compound; space group; case; theory; remark; result
thermal-mode ALD of Ti5Si3, step 1 Ti(C6H6)2, step 2 SiH2I2, on the Ti5Si3(0001) growth surface with both Si and Ti in the terminating layer; -; doses: 10 Pa for 2 s then 100 Pa for 10 s, with 5 s purges; a mean-field microkinetic model on rev-vdW-DF2 (worse than guessing on published processes); "this model missed its lab check; growth from the precursor alone may be false; the model has no sink for the precursor's carbon, so any that stays limits growth; etching; that may be false, as this functional puts deposition too far uphill; etching may be this functional's error"; "net per-cycle Si growth at 300 °C -0.34 atoms/nm²; net per-cycle Ti growth at 300 °C -0.57 atoms/nm²"
regular Hf-O bond near the interface of HfO2 on In-terminated InP(001); -; 3.0 Å into the amorphous HfO2 from interface 1, the upper cation-terminated (001) face of InP against HfO2, total charge 0, reaction: Hf-O + H2 → Hf-H + H-O; RPBE; "one path at one site in one model; the bonds that change differ from those named; not checked against measurements"; "initial-state energy, E_IS, with the lone neutral site and H2 in the gas phase as the energy zero 0.73 eV; energy of the transition state with respect to the neutral site plus free H2 1.26 eV; final-state energy relative to the isolated neutral site and gas-phase H2 0.84 eV"
α-quartz germanium oxide; P3121; Sb interstitial defect (Sb(i)), minimum-energy geometry along the jump path; HSE06; "a rival form or path lies close; not checked against measurements"; "relaxation volume in charge state +3 with the Fermi level at the valence band maximum 13.4 Å³; trace of the relaxation volume tensor for q = +3, E_F at the CBM 40.4 Å³"
the gas-phase abstraction SiHCl3 + F → SiCl3 + HF; -; -; r2SCAN-D4//ωB97X-D3(BJ); -; heat of reaction ΔH at 298 K -190.4 kJ/mol
single Hf atom adsorbed on clean AlN(10-10); -; -; transition-state theory on HSE06//r2SCAN+rVV10 with r2SCAN+rVV10's prefactor; "the same calculation in r2SCAN+rVV10 missed its lab check on barriers; the adatom is metastable, as it's lower once it enters or rearranges the surface"; "hopping rate per path in the easiest direction at 25 °C 0.00013 s⁻¹; hopping rate per path in the easiest direction at 100 °C 0.30 s⁻¹; hopping rate per path in the easiest direction at 250 °C 2000 s⁻¹; hopping rate per path in the easiest direction at 400 °C 270000 s⁻¹"
reaction Ru(MeCp)2* → Ru(cyclo[C(CH2)CHCHCHCH])(MeCp)* + H* on Ru(0001) precovered with 7.5 CO per nm²; -; A = 1.59 nm²; r2SCAN+rVV10//rev-vdW-DF2; the same calculation in rev-vdW-DF2 missed its lab check on clean surfaces' barriers; "forward barrier E_a,fwd, referenced to the adsorbed reactant 0.36 eV; E_TS(covered) − E_TS(clean), both relative to the gas phase -0.42 eV"
single Cd atom on suspended single-layer 1T-TiS2 with one V_S in the top face; -; -; r2SCAN+rVV10; this method missed its lab check; "binding strength at the deepest site, measured from the isolated atom (positive if bound) 1.16 eV; relative energy of the permeation transition state (reference: isolated atom) 1.27 eV; E_f at the lowest-energy site (μ_Cd = bulk Cd) 0.17 eV; E_f of the penetration transition state (μ_Cd = bulk Cd) 2.60 eV; energy of the most strongly bound site measured from the adatom state on the pristine sheet -0.50 eV; energy difference between the penetration transition state and an adatom on the pristine sheet, positive if the transition state is higher 1.93 eV"
ordered Hf0.5Zr0.5O2; Pc; W–H defect pair (W(Hf)–H(i)), polar orthorhombic phase, Hf and Zr in alternate (001) planes, charge -1, spin 1, about C1 symmetry, nucleus: O with 2 Zr at 2.01 to 2.14 Å, 1 W at 2.05 Å and 1 H at 2.30 Å, 2.05 Å from the atom with the most spin; DD-PBE0 on HSE06 geometries; the sign means little, as η is near 1; nuclear quadrupole coupling constant of ¹⁷O 2.40 MHz
migration of Zr atoms through the bulk copper lattice; -; -; r2SCAN; this method missed its lab check; migration energy of the Zr–vacancy pair on Cu sites 0.70 eV
hydroxylated (101) surface of α-cristobalite SiO2, 4.9 OH nm⁻², all single silanols; -; "reaction O-Cu(hfac)* + H2 → O-CuH* + Hhfac (co-reactant's ligand exchange; following O-H* + Cu(hfac)2 → O-Cu(hfac)* + Hhfac; the grafted Cu is bonded to one O of the surface), surface supercell of 1.63 nm²"; transition-state theory on ωB97M-V//r2SCAN+rVV10; "r2SCAN+rVV10 missed its lab check on barriers; the products lie above the transition state"; "log10 r (r in s⁻¹ per free site), from the gas phase at 1 Torr and 100 °C -10.9; log10 r (r in s⁻¹ per free site), from the gas phase at 1 Torr and 200 °C -7.8; log10 r (r in s⁻¹ per free site), from the gas phase at 1 Torr and 300 °C -5.8; log10 r (r in s⁻¹ per free site), from the gas phase at 1 Torr and 400 °C -4.3; common logarithm of the rate constant in s⁻¹ for the adsorbed reactant to cross the barrier at 100 °C -6.2; common logarithm of the rate constant in s⁻¹ for the adsorbed reactant to cross the barrier at 200 °C -2.5"
AlAs (F-43m) with Ge on 3.12% of the Al sites (6.8×10²⁰ cm⁻³); -; periodic array of neutral dopants, at the undoped r2SCAN lattice, no spin-orbit coupling; TASK on r2SCAN geometries; not checked against measurements; "theoretical center of gravity of the majority-spin in-gap impurity band relative to the valence-band maximum 1.99 eV; theoretical in-gap impurity band minimum above the VBM (majority spin) 1.70 eV; theoretical E_top − E_VBM of the majority-spin in-gap impurity band 2.06 eV; occupancy of the majority-spin in-gap impurity band 98 %; dopant (Ge) contribution to the spin-majority defect band in the gap 31 %; weight of the majority-spin in-gap impurity band on the neighbors of Ge 47 %"
amorphous In-Ga-Zn oxide (In:Ga:Zn = 3:2:1); -; "O atom (neighbours In at 2.02 Å (which has 4 O), In at 2.07 Å (5 O), In at 2.19 Å (5 O); 2.58 Å from the defect) at an O vacancy (charge +2; the missing O was bonded to 4 In; nearest metals In at 2.3 Å, In at 2.5 Å, In at 2.6 Å, In at 2.9 Å and In at 3.2 Å)"; r2SCAN; "such values missed their lab check; a learned potential made the glass"; "¹⁷O quadrupolar coupling constant C_Q 6.13 MHz; η (EFG) 0.34"
hydroxylated (111) surface of bixbyite-type In2O3, bearing 3.4 bridging OH groups per square nanometre; -; "reaction O-InMe2* + O3 → O-InMe(OOOMe)* (oxidant's insertion; following O-H* + InMe3 → O-InMe2* + CH4; the grafted In is bonded to one O and one OH of the surface), surface supercell of 1.78 nm²"; HSE06-D3(BJ)//r2SCAN+rVV10; "not checked against measurements; the surface has already gained unpaired spins"; ΔE_ads before reaction (negative if bound) -0.68 eV
gas-phase dissociative ionization e⁻ + CoCp(PF3) → CoCp + PF3⁺ + 2 e⁻; -; -; B2GP-PLYP-D3(BJ)//ωB97X-D3(BJ); not checked against measurements; E_th (thermochemical, 0 K) 13.27 eV
GaN(0001), with OH on three in four of the top Ga atoms and H2O on the rest; -; reaction O-H* + ZnEt2 → O-ZnEt* + C2H6 (first ligand exchange), surface supercell of 1.05 nm²; ωB97M-V//r2SCAN+rVV10; "not checked against measurements; other bonds change too; the polar slab has an unscreened field"; "reaction energy ΔE, separated reactants → separated products -2.46 eV; E_rxn with the gaseous product still adsorbed, relative to the separated reactants -2.71 eV; desorption energy of the gaseous product 0.25 eV"
Mo2C; Pbcn; Sb migration by the interstitial mechanism, axes a < c < b; RPBE on r2SCAN geometries; not checked against measurements; "diffusion barrier along [001] 0.87 eV; 3D migration barrier 2.14 eV; transition-state solution energy of Sb, highest saddle, vs. elemental bulk Sb 8.25 eV"